{"compound": "parallel bilayer ZnBr₂ (CdI₂ prototype) in the laterally shifted AbC BcA stacking", "system": "site letters run upward through the stack, cations lowercase and anions uppercase", "method": "HSE06 on r2SCAN+rVV10 geometries", "remark": "not checked against measurements", "theoretical bandgap [eV]": 4.61}
{"compound": "Ba-doped m-HfO₂ (P21/c), 6.25 cat% Ba, with 3.12% compensating O vacancies", "system": "epitaxial constraint: polar phase (111), biaxial strain +2%, orientation of lowest energy for this phase, 1 SQS, Hf₃₀Ba₂O₆₂", "method": "LDA", "remark": "not checked against measurements; the monoclinic phase is strongly distorted", "theoretical bandgap (counting any defect levels) [eV]": 3.90}
{"compound": "Ti-substituted HfO₂ (monoclinic, P21/c) with a Ti cation fraction of 12.5%", "system": "epitaxial constraint: polar phase (111), biaxial strain -2%, orientation of lowest energy for this phase, 1 SQS, Hf₂₈Ti₄O₆₄", "method": "HSE06 on r2SCAN+rVV10 geometries", "remark": "not checked against measurements; the monoclinic phase is strongly distorted", "theoretical bandgap (counting any defect levels) [eV]": 4.82}
{"compound": "antipolar orthorhombic (Pbca) Hf0.5Zr0.5O2 with Ba on 3.12% of the cation sites and compensating vacancies on 1.56% of the O sites", "system": "clamped to the polar phase's (001) plane at -3% biaxial strain, in its own lowest orientation, one quasi-random Zr16Hf15BaO63 cell", "method": "r2SCAN+rVV10", "remark": "not checked against measurements", "theoretical bandgap (counting any defect levels) [eV]": 4.43}